{"formula": "bare Ni(111)", "case": "ordered monolayer of the alkyne C20H38 (R-C≡CH → RCC* + ½ H2, R = octadecyl), 4.81 molecules per nm², 1 per cell", "xc": "r²SCAN+rVV10 on rev-vdW-DF2 geometries", "remark": "not checked against measurements", "reaction energy per molecule (from the uncoated surface and the gas, negative if favourable) [eV]": -3.41, "work function of the uncoated surface [eV]": 5.01}
{"formula": "short-circuited HfN(111)/HfO2(001)/HfN(111) capacitor with a polar Pca2_1 film and N-terminated electrodes", "case": "film: 8 cation layers, electrodes: rock-salt HfN strained to film, model: abrupt and single-domain, P reference: cubic fluorite, layer numbering: from the interface P points away from", "xc": "r²SCAN+rVV10", "remark": "not checked against measurements; the electrode is strained by up to 5.8%; an electrode reconstructed", "mean cation Bader charge in cation plane 1 [e]": 2.59, "mean cation Bader charge in cation plane 2 [e]": 2.65, "mean cation Bader charge in cation plane 3 [e]": 2.65, "mean cation Bader charge in cation plane 4 [e]": 2.66, "mean cation Bader charge in cation plane 5 [e]": 2.66, "mean cation Bader charge in cation plane 6 [e]": 2.66}
{"formula": "Mo at the Σ = 9 (114)[1-10] symmetric tilt grain boundary in fcc Ir", "case": "0.8 at/nm² of solute", "xc": "PBEsol", "remark": "the same calculation in r2SCAN missed its lab check; a lower structure may exist", "segregation energy from its most stable site in bulk Ir (negative if bound) (most stable site) [eV]": -0.41}
{"formula": "gaseous TePhCl", "case": "name: chloro(phenyl)tellurium", "xc": "ωB97M-V//ωB97X-D3(BJ)", "change in the cation's energy on relaxing from the neutral's geometry [eV]": -0.26, "change in the anion's energy on relaxing from the neutral's geometry [eV]": -0.99}
{"formula": "SiC", "sg": "P63mc", "case": "Sc on Si's site at the Si core of the Frank partial of vacancy type, 4H polytype, Burgers vector 1/4[0001], line along ⟨11-20⟩, fault plane (0001), lowest core structure found, one defect per 12.3 Å of line", "xc": "r2SCAN", "distance from Sc to its nearest atom (in the bulk, charge -1) [Å]": 2.11, "Löwdin charge of Sc (in the bulk, charge -1) [e]": 1.06}
{"formula": "α-aluminum(III) oxide", "sg": "No. 167", "case": "gold substituting for aluminum (Au_{Al}), charge -1, spin 1/2, about C1 symmetry, nucleus: Al with 6 O at 1.84 to 2.01 Å, 2.86 Å from the atom with the most spin", "xc": "r²SCAN on HSE06 geometries", "remark": "the isotropic part lacks core polarization", "isotropic ²⁷Al hyperfine coupling a [MHz]": -6.57, "axial ²⁷Al hyperfine coupling b (A∥ = a + 2b) [MHz]": 0.49}
{"formula": "homogeneous gas-phase protolytic reaction between Rh(CH2CHCH2)3 and CH3CH2OH producing Rh(CH2CHCH2)2(CH3CH2O) and CH3CHCH2", "xc": "PBE0-D3(BJ)//ωB97X-D3(BJ)", "remark": "the same calculation in ωB97M-V missed its lab check on activation energies; the saddle lies below the separated products", "activation enthalpy at 298 K (from separated reactants, singlet path) [kJ/mol]": 42.4}
{"formula": "β-Ga2O3", "sg": "C2/m", "case": "Al on Ga's site next to Ca on Ga's site, charge +1, spin 1, on the Ga site with 6 O at a mean 2.00 Å and the Ga site with 6 O at a mean 2.00 Å, about C1 symmetry, nucleus: O with 2 Ga at 1.90 to 2.07 Å and 1 Ca at 2.31 Å, with the most spin", "xc": "r²SCAN on HSE06 geometries", "quadrupole coupling eQVzz/h of ¹⁷O [MHz]": -11.5, "net spin on the atom (in its Voronoi cell) [electrons]": 0.723}